Computed values

Formula	Symmetry	Theory	Heat of formation [eV atom⁻¹]
V4ScZr3Ge4	I4mm	SOGGA	-0.75